{"compound": "wurtzite CdTe", "space_group": "P63mc", "method": "PBE+D4", "average electron effective mass [m0]": 0.06, "observed": "CdTe (zincblende, F-43m): electron mass = 0.11 m_e (300 K)"}
{"compound": "hafnium titanium vanadium oxide (HfTi2VO8)", "space_group": "Pmmm", "system": "+2% uniaxial strain along [001], other dimensions held", "method": "PBE", "total magnetic moment per atom [μ_B/atom]": 0.08}